Computed values

Al₃In (Pm3̄m, cubic); r2SCAN meta-GGA; enthalpy of formation 0.18 eV/atom